According to PBEsol + defect scattering theory, a copper dopant on a silicon site (CuSi) in tantalum silicide TaSi₂ (P6₂22) (remark: not checked against measurements) has a residual resistivity in the dilute limit (averaged over directions) of 29.3 μΩ cm per at.%.